With r2SCAN+rVV10//rev-vdW-DF2, we obtain for the reaction Ni(Cp)* + O* → Ni(cyclo[CCHCHCHCH])* + OH* on Ni(111) (remark: this method puts whole depositions too far uphill) an energy change of the surface reaction, each species adsorbed on its own of 0.04 eV. With HSE06-D3(BJ)//r2SCAN+rVV10, we obtain for the reaction [C4H9O3P]H* + Mo(NtBu)2(NMe2)2 → [C4H9O3P]Mo(NtBu)2(NMe2)* + HNMe2 (Mo(NtBu)2(NMe2)2 = bis(tert-butylimido)bis(dimethylamido)molybdenum) at a full inhibitor layer of butylphosphonic acid (bound by BuPO3H2 + OH* → PC4H10O3* + H2O; 3.4 per nm²), less one molecule per cell, on amorphous SiO₂ surface with an OH density of 4.1 nm⁻² (1.45 nm² cell) (remark: not checked against measurements; a chelated product may be lower; one patch of a glass that a learned potential made; the slab has a lower form) an energy change of reaction from isolated reactants to adsorbed products of -1.82 eV and an overall reaction energy, separated reactants to separated products of -0.63 eV. Calculations on the surface step TaBr₅* + AlH₂* → TaBr₄* + AlH₂Br* on the aluminum-terminated (110) face of Al₃Ta with optB88-vdW//rev-vdW-DF2 (remark: this method puts whole depositions too far uphill) yield an energy change of the surface reaction, each species adsorbed on its own of -1.66 eV. Calculations on ring-opening of surface-bound cyclo[C(C)CCHCHCH] into CHCHCHC(C)C* on the nickel/silicon-terminated (111) facet of NiSi with rev-vdW-DF2 (remark: not checked against measurements; the surface itself rearranges) yield an energy change of the surface reaction, each species adsorbed on its own of 1.12 eV. With optB88-vdW//r2SCAN+rVV10, we obtain for the reaction MoO2(acac)2 → C10H13MoO6* + H* (by C-H scission; MoO2(acac)2 = bis(acetylacetonato)dioxomolybdenum) at a full inhibitor layer of acetic acid (bound by AcOH → C2H3O* + O* + ½ H2; 3.9 per nm²), less one molecule per cell, on clean (110) surface of molybdenum (1.54 nm² cell) (remark: not checked against measurements; no path to this product was searched) an energy change of reaction from isolated reactants to adsorbed products of -2.94 eV. With optB88-vdW//r2SCAN+rVV10, we obtain for the reaction Si-H* + B2H6 → Si-B2H5* + H2 on Si(100)-(2×1):H with one H per dimer atom (1.18 nm² cell) (remark: not checked against measurements; other bonds change too) an overall reaction energy, separated reactants to separated products of -0.12 eV. Calculations on the reaction [C2H5O]* + MoOCl4 → Cl* + [C2H5O]MoOCl3 at a full inhibitor layer of ethanol (bound by EtOH + OH* → C2H5O* + H2O; 5.4 per nm²), less one molecule per cell, on amorphous Al₂O₃ surface with an OH density of 7.2 nm⁻² (1.11 nm² cell) with optB88-vdW//r2SCAN+rVV10 (remark: not checked against measurements; in the adsorbed product the ligand only bridges to the surface; one patch of a glass that a learned potential made; the slab has a lower form) yield an energy change of reaction from isolated reactants to adsorbed products of -0.75 eV. Calculations on the reaction Ir(MeCp)(cod)* + O* → Ir(cyclo[CCH2CH2CHCHCH2CH2CH])(MeCp)* + OH* on Ir(111) (cod: 1,5-cyclooctadiene) with RPBE//rev-vdW-DF2 (remark: this method puts whole depositions too far uphill) yield an energy change of the surface reaction, each species adsorbed on its own of -0.98 eV. Calculations on the elementary step Ru(C₂H₅)(CO)* + * → Ru(CO)* + C₂H₅* on Ru(0001) with optB88-vdW//rev-vdW-DF2 (remark: this method puts whole depositions too far uphill) yield an energy change of the surface reaction, each species adsorbed on its own of 0.23 eV. Calculations on the reaction SiOH* → OH* + Si* on Ru/Si-terminated CsCl-type RuSi(110) with optB88-vdW//rev-vdW-DF2 (remark: not checked against measurements) yield an energy change of the surface reaction, each species adsorbed on its own of 0.92 eV. With r2SCAN+rVV10//rev-vdW-DF2, we obtain for NH(a) + O(a) → OH(a) + N(a) on W(110) (remark: not checked against measurements) an energy change of the surface reaction, each species adsorbed on its own of 1.07 eV. With rev-vdW-DF2, we obtain for the bond scission of adsorbed CNH that gives CN* and H* on copper (111) (remark: not checked against measurements) an energy change of the surface reaction, each species adsorbed on its own of -0.15 eV. With rev-vdW-DF2//r2SCAN+rVV10, we obtain for the etch step (*N)3Si(NH2) + HF(g) → (*N)2SiF(NH2) + *NH (HF breaking the Si-N back bond, with a neighbouring group of the surface as the proton's relay) on NH₂/NH-terminated a-Si₃N₄ (4.3 NH₂ nm⁻², 4.3 NH nm⁻²) (at the Si that starts bonded to N at 1.73, N at 1.73, N at 1.79 and N at 1.79 Å, whose 1.79 Å bond breaks, 1.16 nm² cell) (remark: not checked against measurements; its edge-sharing tetrahedra may be unusually reactive; one patch of a glass that a learned potential made; one site of one small amorphous model; the surface is metastable, as it has a lower form) a ΔE (separated reactants → product) of -1.90 eV. With rev-vdW-DF2 on r2SCAN+rVV10 geometries, we obtain for the reaction Si-O + H2O → Si-OH + H-O of one molecule with one Si-O bond in MgSiO₃ in the amorphous state (at one 1.6 Å bond picked for a low transition state, with the attacked Si bonded to 4 O, and the leaving O to 1 Si and 3 Mg at angles of 116°, 118° and 139° to the bond) (remark: the same calculation in r2SCAN+rVV10 missed its lab check on reaction energies; a learned potential made the glass; other bonds change too; the search is unsure in glasses with a metal; the attacked bond doesn't fully break; counted from a lower form of the glass) a net reaction energy E_rxn (reference: molecule in vacuum and empty glass matrix, negative values favorable) of -0.07 eV. Calculations on the etch step *Re + *Cl → ReCl(g) (the Re is an adatom, and takes Cl from the terrace) on Re(0001) with 1.0 Cl per nm² on its terrace (1.05 nm² cell) with r2SCAN+rVV10 (remark: not checked against measurements) yield an energy of reaction to the adsorbed products, desorption energy not included of -0.21 eV. Calculations on I atom transfer from adsorbed WOI₂ to the Si-terminated (112) surface of tetragonal WSi₂, leaving WOI* with r2SCAN+rVV10//rev-vdW-DF2 (remark: this method puts whole depositions too far uphill; the surface itself rearranges) yield an energy change of the surface reaction, each species adsorbed on its own of -0.73 eV. With RPBE//rev-vdW-DF2, we obtain for CH₃F(ads) → CH₃(ads) + F(ads) on Si-terminated PtSi(011) (axes b < a < c) (remark: not checked against measurements) an energy change of the surface reaction, each species adsorbed on its own of -3.19 eV. Calculations on dissociation of adsorbed CHCHCH into CHCHC* and H* on Si-terminated C54 TiSi₂(111) with optB88-vdW//rev-vdW-DF2 (remark: not checked against measurements) yield an energy change of the surface reaction, each species adsorbed on its own of 0.45 eV. Calculations on the reaction Si-N + HF → Si-F + H-N of one molecule with one Si-N bond in Si₄₄N₆₂H₂₆ supercell representing amorphous SiN:H with 20 at% H (at one 1.86 Å bond picked for a low product, with the attacked Si bonded to 4 N, and the leaving N to 3 Si at angles of 120° and 128° to the bond) with r2SCAN+rVV10 (remark: this method missed its lab check on reaction energies; the glass is a bond-switching model) yield a net reaction energy E_rxn (reference: molecule in vacuum and empty glass matrix, negative values favorable) of -1.98 eV. Calculations on the reaction SiH2Cl2(g) → SiH2Cl* + Cl* (dissociative adsorption; SiH2Cl goes to the Si atom and Cl to the Sb atom) at the two atoms of one dimer (bare Si and bare Sb) on otherwise H-passivated Si(001)-2×1 surface (2.36 nm² cell) with RPBE//r2SCAN+rVV10 (remark: not checked against measurements; other bonds change too; the surface rearranged as it relaxed) yield a reaction energy ΔE, separated reactants → product of 0.60 eV. With rev-vdW-DF2, we obtain for the reaction CH3O* → HCHO* + H* on Co/Si-terminated CoSi2(110) (remark: not checked against measurements) an energy change of the surface reaction, each species adsorbed on its own of 0.30 eV. With rev-vdW-DF2, we obtain for the reaction Al(acac)I2* → Al(acac)I* + I* on Al-terminated θ-CuAl2(001) (acac: acetylacetonate) (remark: this method puts whole depositions too far uphill; an adsorbate has partly split; the surface itself rearranges) an energy change of the surface reaction, each species adsorbed on its own of -0.15 eV. With r2SCAN+rVV10//rev-vdW-DF2, we obtain for the reaction Ti(N(CH3)2)2(NH2)Cl* → Ti(N(CH3)2)2(NH)Cl* + H* on N/Ti-terminated TiN(100) (remark: this method puts whole depositions too far uphill) an energy change of the surface reaction, each species adsorbed on its own of 0.30 eV. Calculations on the reaction O-H* + MoCl5 → O-MoCl4* + HCl at a full inhibitor layer of ethanol (bound by EtOH + OH* → C2H5O* + H2O; 5.9 per nm²), less one molecule per cell, on amorphous HfO₂ surface with an OH density of 6.7 nm⁻² (1.19 nm² cell) with rev-vdW-DF2//r2SCAN+rVV10 (remark: not checked against measurements; one patch of a glass that a learned potential made; the separated products may be too high) yield an overall reaction energy, separated reactants to separated products of 0.46 eV.